{"formula": "ScZr₃Sn₂", "sg": "P4̄m2", "case": "Si replacing Sn, 1 in 8", "xc": "DFT (LDA)", "electronic density of states near the Fermi level (within about 0.4 eV) [states/eV per atom]": 0.914}
{"formula": "HfSe", "sg": "P63/mmc", "case": "neutral Se vacancy, 36-atom cell", "xc": "r²SCAN+SOC", "electronic density of states near the Fermi level (within about 0.4 eV) [states/eV per atom]": 0.354}
{"formula": "SnSTe", "sg": "R3m", "case": "neutral S vacancy (site 1 of 2), 24-atom cell", "xc": "DFT-r2SCAN", "electronic density of states near the Fermi level (within about 0.4 eV) [states/eV per atom]": 0.282}
{"formula": "Fe₃Sn₄", "sg": "C2/m", "case": "neutral Sn vacancy (site 1 of 2), 28-atom cell", "xc": "HISS", "electronic density of states near the Fermi level (within about 0.4 eV) [states/eV per atom]": 0.279, "degree of spin polarisation around EF [%]": 0.45, "total magnetization of the cell [Bohr magnetons]": 0.274, "maximum spin magnetic moment on a single atom [Bohr magnetons]": 3.081}